Al2NP (R3m) / MACE-MPA-0 (machine-learned potential) / volume: 15.2 Å³/atom
Ir2P (diiridium phosphide) (Fm-3m) / rev-vdW-DF2 (remark: doubtful: it includes the strain energy of another functional's geometry) / energy of formation: -0.35 eV/atom
Al3PAs2 (P3m1), (11-20) surface, 8.0 Å film / PBE+D3 / electron affinity: 4.25 eV
In2PSb(11-20) surface (R3m), film 8.9 angstroms in thickness / DFT-PBEsol / surface energy: 0.47 J/m2